compound  case  theory  remark  ΔE_mix vs. isostructural 2D ZrS2 and 2D ZrSe2 [meV atom⁻¹]
Zr2Se3S  ultrathin sheet  GFN1-xTB (tight binding)  doubtful: the cell and its end members may not have kept one structure  -15.42
Zr2SeS3  ultrathin sheet  GGA-PBE  doubtful: the cell and its end members may not have kept one structure  1.300